Computed values

Q: What does r²SCAN+rVV10 with HSE06 band edges give for cubic BeS (110) grown on TiO2 (100) [P42/mnm]?
A: The valence offset (film less substrate) is 1.59 eV and the conduction offset (film less substrate) is 2.29 eV.

Q: What does r²SCAN+rVV10 give for rhombohedral AlF3 (01-12)/rhombohedral BaSnF6 (01-12), fit 2?
A: The work of separation is 1.12 J/m², the shortest distance across is 1.73 Å and the interface dipole is 2.51 eV.

Task: estimate the r²SCAN+rVV10 result for cubic YSe (100)/cubic ErAs (100).
Answer: work of separation 1.79 J/m², shortest distance across 2.84 Å and contact potential -1.46 eV

Task: estimate the r²SCAN+rVV10 result for cubic NaBr (100)/cubic BaZrO3 (100).
Answer: work of separation 0.951 J/m², shortest distance across 2.78 Å and interface dipole 1.32 eV